DFT results

formula	symmetry	system	functional	remark	result
monoclinic barium lanthanum tantalum oxide Ba2LaTaO6	C2/m	at 10 GPa	hybrid DFT (HSE06)	without LO-TO splitting	top zone-centre optical mode 848 cm⁻¹
MgTiIrAl	F-43m	+1.6% biaxial strain in the (001) plane	DFT-PBEsol	-	mean atomic volume 15 Å³/atom
hexagonal rubidium cesium scandium selenide RbCsSc2Se4	P-6m2	-	DFT (LDA)	-	bulk modulus B_0 48 GPa
hexagonal CaNi2Ga intermetallic	P6_3/mmc	-	DFT (LDA)	-	formation energy -0.4 eV atom⁻¹
cubic magnesium beryllium telluride MgBe3Te4	P-43m	-	DFT (LDA)	-	static k value 9
tetragonal Ti6MoWCo4 intermetallic	I4/mmm	-	PBEsol+SOC	-	density of states within about 0.4 eV of the Fermi energy 0.957 states/eV per atom
monoclinic tantalum aluminum carbide Ta2AlC	Cm	-	hybrid DFT (HSE06)	-	density of states within about 0.4 eV of the Fermi energy 0.252 states/eV per atom
trigonal cadmium zinc selenide CdZn2Se3	P3m1	at 3 GPa	HISS	-	computed E_gap 2.4 eV
triclinic HgCu2Br2I2	P1	-	DFT (r2SCAN)	-	electron effective mass m* 0.24 m_0
orthorhombic francium silver titanium telluride Fr2Ag2TiTe4	C222	-	PET-MAD-S 1.6+D3(BJ) (machine-learned potential)	-	mean atomic volume 36 Å³/atom
monoclinic Ga2Ag2TeSe3	C2	-	rSCAN	doubtful: it includes the strain energy of another functional's geometry	formation energy -0.5 eV atom⁻¹
Mo2P3	P-6m2	+2.25% biaxial strain in the (0001) plane, other dimensions held	hybrid DFT (HSE06)	-	density of states within about 0.2 eV of the Fermi energy 0.150 states/eV per atom; E(ε) − E(0) 17.80 meV atom⁻¹; average of the two in-plane principal stresses (tension taken as positive) 7.916 GPa
hexagonal potassium niobium sulfide KNbS2	P-6m2	-	PET-MAD-S 1.6 (machine-learned potential)	-	Hill shear modulus 47.07 GPa; Young's modulus (Voigt–Reuss–Hill average) 116.7 GPa; elastic constant C11 142.1 GPa; elastic constant C12 50.47 GPa; elastic constant C13 30.69 GPa; elastic constant C33 163.3 GPa
monoclinic scandium hafnium oxide Sc2HfO5	C2/c	-	SevenNet-0 (machine-learned potential)	-	Hill shear modulus 67.19 GPa; Young's modulus (Voigt–Reuss–Hill average) 176.6 GPa; Poisson's ratio (Hill) 0.314; polycrystalline P-wave velocity 6.571 km/s; transverse wave speed c_T in a polycrystalline solid 3.419 km/s; θ_D from the mean sound velocity 489.8 K
K2PtCl6-type HfRb2Cl6	-	-	PET-MAD-S 1.6 (machine-learned potential)	-	mean atomic volume 29 Å³/atom
tetragonal lead cadmium telluride Pb3CdTe4	P4/mmm	-	vdW-DF	-	mean atomic volume 37 Å³/atom